Calculated properties

| formula | system | functional | remark | result |
|---|---|---|---|---|
| CH3CH2OH_ads + N(CH3)2_ads → HN(CH3)2_ads + CH3CH2O_ads over Mo(110) | - | r2SCAN+rVV10//rev-vdW-DF2 | not checked against measurements | ΔE of reaction with adsorbates at infinite separation -0.90 eV |
| reaction BC* → B* + C* on Ru/Si-terminated CsCl-type RuSi(110) | - | rev-vdW-DF2 | not checked against measurements; the surface itself rearranges | ΔE of reaction with adsorbates at infinite separation 0.69 eV |
| amorphous HfO2 surface with an OH density of 6.7 nm⁻² | reaction ZrCp(NMe2)3 → Zr(C5H5)(NMe2)2* + NMe2* (ZrCp(NMe2)3 = (cyclopentadienyl)tris(dimethylamido)zirconium), 1.19 nm² cell | HSE06-D3(BJ)//r2SCAN+rVV10 | not checked against measurements; one patch of a glass that a learned potential made | reaction energy with the products still adsorbed, referenced to the separated reactants -0.62 eV |
| H-passivated Si(001)-(2×1) | reaction H* + H* → H2(g) (recombinative desorption) at neighbouring atoms of two dimers in one row (Ge-H and Ge-H), 2.36 nm² cell | r2SCAN+rVV10 | not checked against measurements | energy change of reaction, final state = separated products 1.72 eV; E_rxn, adsorbed final state, no desorption 1.66 eV; E_des of the gaseous product 0.05 eV |